First-principles data

Crystal; System; Functional; d_min(Co–Si), adsorbate Co to surface Si [angstrom]; Shortest adsorbate-surface Co-Co bond length [angstrom]; d_min(N–Co), adsorbate N to surface Co [angstrom]; d_min(Cl–Co), adsorbate Cl to surface Co [angstrom]; r_max(C–N), adsorbate-internal bonds [angstrom]; r(C–C) within the adsorbate [angstrom]
Co(tmeda)Cl2 adsorbed on Co/Si-terminated CoSi(100) precovered with 10.2 H per nm²; 1.56 nm² cell, tmeda: tetramethylethylenediamine; rev-vdW-DF2; 2.20; 2.60; 2.29; 2.23; 1.49; 1.52